Computed values

## LiCd2GaTe4 in I-42m
r2SCAN results
remark: without LO-TO splitting
highest zone-center phonon frequency: 295 cm-1

## LiCuSc2S4 in I-42m
r2SCAN results
hole mass (harmonic mean over directions): 2.580 m_e